Al3Pd5 (space group Pbam, No. 55)
functional: r²SCAN
E_form: -0.9 eV per atom